DFT results

dissociation of adsorbed CH3NCH2 into adsorbed CH3NCH and H on the Al/Ni-terminated NiAl(110) surface by r2SCAN+rVV10//rev-vdW-DF2 (remark: not checked against measurements) → reaction energy with each species adsorbed separately -0.36 eV
elementary step TaI2* + * → TaI* + I* on Al3Ta(110) with Al termination by optB88-vdW//rev-vdW-DF2 (remark: this method puts whole depositions too far uphill) → reaction energy with each species adsorbed separately 0.50 eV